With r2SCAN, we obtain for the (11-20) surface of Cs3K2AuAs2 (space group R-3m, #166) (6.0-Å-thick slab) a mean nearest-neighbour distance of 3.002 Å, a slab thickness between the outermost nuclei of 4.179 Å and a minimum distance between any two atoms of 2.481 Å.
With r2SCAN, we obtain for a neutral Ga monovacancy (site 5 of 5) in Y2PdGa7 (space group P4mm, #99) (30-atom host supercell) an average DOS within approximately ±0.4 eV of the Fermi level of 0.281 states/eV per atom.
With revTPSS, we obtain for neutral antisite Ti on the Bi sublattice in Ti4GeC2Bi (space group P-6m2, #187) (32-atom supercell, elemental reference states) (remark: doubtful: it includes the strain energy of another functional's geometry) an E_f of -0.10 eV.
With r2SCAN, we obtain for a neutral Ga interstitial in Hf2In4Ga (space group P4/mbm) (28-atom cell) a reflectivity at 589 nm of 56.25 %, an imaginary refractive index (589 nm) of 3.422, a n(193 nm) of 0.969 and an imaginary refractive index (193 nm) of 2.600.
Calculations on Sn substituting for Ga in CaZn3Ga (space group I4mm) (1 in 5) with r2SCAN yield a substitutional energy of 0.08 eV.
Calculations on the (11-20) surface of Ga2AlBAs4 (space group R3m, #160) (3.9-Å-thick slab) with sX-LDA yield a calculated band gap of 2.01 eV.
With SOGGA, we obtain for a neutral Zr monovacancy in Mg3Zr (space group P4/mmm, #123) (48-atom cell, Zr-rich growth conditions) an E_f of 2.09 eV.
Calculations on Au substituting for Ag (site 2 of 3) in PtAg5 (space group P-6m2) (1 in 20) with optB88-vdW (remark: doubtful) yield an average DOS within approximately ±0.4 eV of the Fermi level of 0.350 states/eV per atom.
Calculations on Ca2MgNi2 (space group Immm, #71) with WC (remark: without LO-TO splitting) yield a highest phonon wavenumber at q = 0 (without LO–TO splitting) of 262 cm^-1.
Calculations on a neutral interstitial H atom in MgCd5S2Te4 (space group P1, #1) (24-atom supercell, elemental reference states) with LAK (remark: doubtful: it includes the strain energy of another functional's geometry) yield an E_f of 2.01 eV.
Calculations on Nb3WS8 (space group Cm, #8) with rev-vdW-DF2 yield a cell volume per atom of 18.9 A^3/atom.
With r2SCAN+D3(BJ), we obtain for the (100) surface of Sc2In3 (space group P4/m, #83) (10.6-Å-thick slab) an average DOS within approximately ±0.2 eV of the Fermi level of 0.792 states/eV per atom.
With WC, we obtain for the (110) surface of ZrTiCoPd (space group P4mm, #99) (8.3-Å-thick slab) an average DOS within approximately ±0.2 eV of the Fermi level of 0.917 states/eV per atom.
Calculations on a neutral Zn monovacancy (next to 1 Se and 3 Te) in HgZn2Se2Te (space group P3m1, #156) (24-atom supercell, elemental reference states) with r2SCAN yield an E_f of 2.56 eV.
Calculations on Sb3Te2Se2 (space group C2/m, #12) with HSE06 (remark: doubtful: it includes the strain energy of another functional's geometry) yield a heat of formation of -0.10 eV/atom.
With r2SCAN, we obtain for As-site Pb (4-fold site) in La2MnIr4As3 (space group C222, #21) (1 of 9 replaced) (remark: not the ground state) a substitutional energy of 1.62 eV.
Calculations on the (010) surface of Ca2CoTeO6 (space group P21/c, #14) (5.6-Å-thick slab) with HSE06 yield a calculated band gap of 1.32 eV.
With MACE-MPA-0 (machine-learned potential), we obtain for a neutral Cu vacancy in Sr3Au4Cu2 (space group C2/m) (27-atom cell, from the pure elements) an E_f of 0.16 eV.
Calculations on the (100) surface of BaLaSi2 (space group Cmcm, #63) (11.4-Å-thick slab) with HSE06 yield an E_vac − E_F of 3.00 eV.
Calculations on Cd substituting for La (6-fold site) in La4Ti3O12 (space group R-3) (1 in 8) with optPBE-vdW yield a total spin magnetic moment of the cell of 0.946 μ_B and a maximum site-projected spin moment of 0.060 μ_B.
With LDA, we obtain for a neutral Sb interstitial in Al8P6AsSb (space group Amm2) (32-atom cell) (remark: doubtful: the cell, or its vacuum, may be too small for this result) a calculated largest eigenvalue gap in the neighborhood of the Fermi level of 0.402 eV.
With r2SCAN, we obtain for neutral antisite Ru on the P sublattice in SrRu2P2 (space group I4/mmm, #139) (25-atom supercell, elemental reference states) an E_f of 4.36 eV.
With EV93, we obtain for the (100) surface of Ba2ZnBi2 (space group Cmc21, #36) (4.9-Å-thick slab) an EA of 1.68 eV.
With PBEsol, we obtain for the (110) surface of ordered AgCl0.5Br0.5 (space group Fmm2, #42) (8.1-Å-thick slab) a surface energy of 0.09 J m-2.
With HSE06, we obtain for the (10-10) surface of Rh2Pd7 (space group P-31m) (16.3 Å film) an E_vac − E_F of 4.73 eV.
With mBEEF, we obtain for Sc-site Hf in ScAg3Al2 (space group P63/mmc, #194) (1 of 6 replaced) an average DOS within approximately ±0.4 eV of the Fermi level of 0.364 states/eV per atom.
Calculations on Se substituting for Cl in a sheet of Li2HfCl6 (1 in 24) with r2SCAN yield a total spin magnetic moment of the cell of 1 μ_B and a maximum site-projected spin moment of 0.620 μ_B.
With r2SCAN+D3(BJ)-ATM, we obtain for Cd-site Zn (site 2 of 3) in Cd3PCl3 (space group Pm, #6) (1 of 12 replaced) a substitutional energy of -0.11 eV.
Calculations on a neutral Hf monovacancy (site 2 of 2) in Hf3Si (space group I4/mmm, #139) (36-atom cell, Hf-rich growth conditions) with optPBE-vdW (remark: doubtful) yield an E_f of 1.01 eV.
With LDA, we obtain for O-site F (site 3 of 3) in CuTiO3 (space group P-1, #2) (1 of 18 replaced) (remark: doubtful) a total spin magnetic moment of the cell of 0.000 μ_B and a maximum site-projected spin moment of 0.000 μ_B.
Calculations on a neutral In monovacancy (site 6 of 6) in In3PAs2 (space group P3m1, #156) (48-atom host supercell) with r2SCAN (remark: doubtful: the moment doesn't fit the electron count, so bands are partly filled on this k-mesh) yield a calculated energy of the lowest unoccupied state relative to the highest occupied state of 0.000 eV.
Calculations on the (11-20) surface of Ba2NiZn (space group R3m, #160) (4.3-Å-thick slab) with r2SCAN+rVV10 yield a surface energy of 0.52 J m-2.